DFT results

Crystal	Space group	Case	Theory	Remark	Enthalpy of formation [eV atom⁻¹]
ZrSnS3Se	Pmn21	sheet, 1 layer	rMS-RPBEl	doubtful: it includes the strain energy of another functional's geometry	-0.86
tetragonal Ti2CrAg	P4/mmm	-	LDA	doubtful: it includes the strain energy of another functional's geometry	-0.03
Co2Hf3Si4	C2/m	-	HSE06	-	-0.67
orthorhombic Sc5As4Se	Immm	-	rev-vdW-DF2	doubtful: it includes the strain energy of another functional's geometry	-1.51